Computed values

compound	system	theory	remark	electronic energy of the product complex relative to the isolated reactants [kJ mol⁻¹]
Si–N bond cleavage in SiF3-N(SiH3)2 (silicon nitride cluster model) via acid hydrolysis with aqueous H3O⁺	extra explicit waters: 4, etchant: 1 M, mechanism: associative	ωB97M-V/SMD//B3LYP-D4	this method missed its lab check; probably too high, as the hydronium must stay beside the bond	-81.6
the aqueous cleavage of the Ti-O bond of Ti(OSiH3)2(OH)-OSiH3 (a cluster model of a silicate of Ti) by HF with H3O⁺	3 further explicit waters, etchant at 1 mol/L, its parts already together, a path on which the metal first binds the new group	ωB97M-V/SMD//B3LYP-D4	this method missed its lab check; includes the metal's uptake of water; the metal may hold too few waters; forms with a further bridge, which can be much lower, were left out	-122.6
Si-Si bond breaking in Si(OH)F-Si by OH⁻/N(CH3)4⁺ in water, edge site, ten-atom Si cage with H termination, (100)-face cluster model	explicit solvation by 3 extra waters, 1 molar etchant in preassociated form, associative channel	ωB97M-V/SMD//B3LYP-D4	this method missed its lab check	-193.2
breaking of the silicon-silicon bond in SiF3-SiH(SiH3)2 (a molecular model of silicon) by the OH⁻ ion in water	extra explicit waters: 3, etchant: 1 M, mechanism: associative	ωB97M-V/SMD//B3LYP-D4	this method missed its lab check	-249.8
aqueous-phase Si–P bond scission in Si(OH)3–PH2 by H2O (phosphorus-doped silicon cluster model)	pure water, 3 explicit water molecules added, via the associative pathway	ωB97M-V/SMD//B3LYP-D4	this method missed its lab check	-111.2
the aqueous cleavage of the Si-N bond of SiF3-N(SiH3)2 (a cluster model of silicon nitride) by H3PO4	6 further explicit waters, etchant at 1 mol/L, associative path	ωB97M-V/SMD//B3LYP-D4	this method missed its lab check	-78.7
cleavage of the Mo–O bond by H3PO4 in water for the MoO2(OH)-OMoO2OH cluster model of MoO3	4 extra explicit H2O, [etchant] = 1 M, incoming ligand coordinates to the metal first	ωB97M-V/SMD//B3LYP-D4	this method missed its lab check; includes the metal's uptake of water; the metal may hold too few waters; forms with a further bridge, which can be much lower, were left out	-76.6
the aqueous cleavage of the Si-O bond of Si(OH)F2-OSi(OH)3 (a cluster model of SiO2) by HF with HCl	3 further explicit waters, etchant at 1 mol/L, its parts already together, associative path	ωB97M-V/SMD//B3LYP-D4	this method missed its lab check	-59.9
hydrolysis of the In–P bond in the InP cluster model In(OH)2(H2O)-PH2 by H2O in aqueous solution	neat H₂O, hydrolytic route, 2 added explicit H₂O	ωB97M-V/SMD//B3LYP-D4	this method missed its lab check; includes the metal's uptake of water; the metal may hold too few waters	-16.6
the aqueous cleavage of the Ga-P bond of Ga(OH)2(H2O)-PH2 (a cluster model of GaP) by H3PO4	1 further explicit water, etchant at 1 mol/L, a path on which the metal first binds the new group	ωB97M-V/SMD//B3LYP-D4	this method missed its lab check; includes the metal's uptake of water; the metal may hold too few waters	-92.4
the aqueous cleavage of the Si-O bond of Si(OSiH3)2F-OSiH3 (a cluster model of SiO2) by NH2OH (by its O)	3 further explicit waters, etchant at 1 mol/L, associative path	ωB97M-V/SMD//B3LYP-D4	this method missed its lab check	-52.8
aqueous cleavage of the Si-O bond of SiF3-OAl(OH)3⁻ (a cluster model of a silicate of Al) by acid hydrolysis with H3O⁺	extra explicit waters: 3, etchant: 1 M, mechanism: associative	ωB97M-V/SMD//B3LYP-D4	this method missed its lab check; includes the metal's uptake of water; the metal may hold too few waters; forms with a further bridge, which can be much lower, were left out	-80.4